Calculated properties

When GaIn3Se3S in P3m1 (biaxially strained by +1.6% in the (0001) plane, cell otherwise fixed) is calculated with PBE+D3(BJ), the lowest zone-center optical phonon frequency (negative if imaginary) is 17.54 cm^-1.
We ran PET-OMAD-S (machine-learned potential) on TaRuCoAl in P4mm (+1.5% biaxial strain in the (001) plane) and found that its lowest zone-center optical phonon frequency (negative if imaginary) is 139.2 cm^-1.
We ran PET-OMat-S (machine-learned potential) on Mo8Ti2ZrHf in P3m1 and found that its lowest zone-center optical phonon frequency (negative if imaginary) is 98.72 cm^-1.
When beta-InSe (pressure: 0.5 GPa) is calculated with PBE+D4, the lowest zone-center optical phonon frequency (negative if imaginary) is 15.32 cm^-1.
When monoclinic WNiO4 ([100] axis strained uniaxially by +1%) is calculated with r2SCAN (remark: not the ground state), the lowest zone-center optical phonon frequency (negative if imaginary) is 95.72 cm^-1.
When YInCs2Br6 in Fm-3m (at the lattice parameters of Cs2NaYBr6) is calculated with PBEsol, the lowest zone-center optical phonon frequency (negative if imaginary) is -41.87 cm^-1.
When Ni4CoSi10 in Immm is calculated with PET-OMat-S (machine-learned potential), the lowest zone-center optical phonon frequency (negative if imaginary) is 87.00 cm^-1.
When marcasite-type OsP2 ([010] axis strained uniaxially by +1.6%) is calculated with PBEsol, the lowest zone-center optical phonon frequency (negative if imaginary) is 154.2 cm^-1.
We ran PBE on B2AlSb3 in P3m1 and found that its lowest zone-center optical phonon frequency (negative if imaginary) is 35.60 cm^-1.
When TiMoS4 in P2/m is calculated with GFN1-xTB (tight binding) (remark: doubtful: it relaxed to a cell whose proportions differ from the given one's by over 8%), the lowest zone-center optical phonon frequency (negative if imaginary) is -54.58 cm^-1.
When ReO3-type MoO3 in Pm-3m is calculated with PET-OMat-S (machine-learned potential), the lowest zone-center optical phonon frequency (negative if imaginary) is -319.0 cm^-1.
When KCuH2O2 in C2 is calculated with PBE+D3(BJ), the lowest zone-center optical phonon frequency (negative if imaginary) is -82.30 cm^-1.
We ran LDA on GaIn3Te4 in I-42m and found that its lowest zone-center optical phonon frequency (negative if imaginary) is -31.46 cm^-1.
We ran PBEsol on D019 GaTi3 and found that its lowest zone-center optical phonon frequency (negative if imaginary) is 135.0 cm^-1.
When wurtzite InN ((10-10) biaxial strain, ε = -2%) is calculated with PBE, the lowest zone-center optical phonon frequency (negative if imaginary) is 81.79 cm^-1.
We ran PBEsol on TiZr2HfO8 in C222 ([001] axis strained uniaxially by +0.8%) and found that its lowest zone-center optical phonon frequency (negative if imaginary) is 94.12 cm^-1.
We ran SevenNet-0 (machine-learned potential) on Sn2Au in Fm-3m and found that its lowest zone-center optical phonon frequency (negative if imaginary) is 80.80 cm^-1.
When CoRu2Ir in P-6m2 is calculated with MACE-MPA-0 (machine-learned potential), the lowest zone-center optical phonon frequency (negative if imaginary) is 112.7 cm^-1.
We ran PBE on Hg2SeTe in R3m and found that its lowest zone-center optical phonon frequency (negative if imaginary) is 20.75 cm^-1.
When α-quartz SiO2 in P3221 (-3% biaxial strain in the (0001) plane, other dimensions held) is calculated with PET-MAD-S 1.6 (machine-learned potential), the lowest zone-center optical phonon frequency (negative if imaginary) is 137.9 cm^-1.
We ran PBE on sphalerite-type CdTe ([001] axis strained uniaxially by -0.5%) and found that its lowest zone-center optical phonon frequency (negative if imaginary) is 144.1 cm^-1.
When Co3Rh3MoTi in P-4m2 is calculated with MACE-MPA-0 (machine-learned potential), the lowest zone-center optical phonon frequency (negative if imaginary) is 131.4 cm^-1.
We ran PET-MAD-S 1.6+D3(BJ) (machine-learned potential) on Ga8As7P in P3m1 and found that its lowest zone-center optical phonon frequency (negative if imaginary) is 30.48 cm^-1.
We ran PET-OMAD-S (machine-learned potential) on InS in I4/mcm and found that its lowest zone-center optical phonon frequency (negative if imaginary) is -45.39 cm^-1.
We ran r2SCAN on a sheet of GaTe and found that its lowest zone-center optical phonon frequency (negative if imaginary) is 50.41 cm^-1.
When wurtzite SiGe in P6_3mc is calculated with PBE, the lowest zone-center optical phonon frequency (negative if imaginary) is 71.56 cm^-1.
When Na6CSe in Pmmm is calculated with PET-OMAD-S (machine-learned potential), the lowest zone-center optical phonon frequency (negative if imaginary) is -84.69 cm^-1.
When 2H-WSe2 in P6_3/mmc is calculated with GFN1-xTB (tight binding), the lowest zone-center optical phonon frequency (negative if imaginary) is 23.69 cm^-1.
When half-Heusler SnNiTi (biaxially strained by +2.25% in the (001) plane, cell otherwise fixed) is calculated with rev-vdW-DF2, the lowest zone-center optical phonon frequency (negative if imaginary) is 195.1 cm^-1.
We ran r2SCAN+rVV10 on PbBaO2 in R-3m and found that its lowest zone-center optical phonon frequency (negative if imaginary) is -152.6 cm^-1.
We ran PET-MAD-S 1.6+D3(BJ) (machine-learned potential) on AgLiSb2F12 in R-3m and found that its lowest zone-center optical phonon frequency (negative if imaginary) is -57.07 cm^-1.
When Zr3HfO8 in Pmm2 ((010) biaxial strain, ε = +1%) is calculated with PBE, the lowest zone-center optical phonon frequency (negative if imaginary) is -40.02 cm^-1.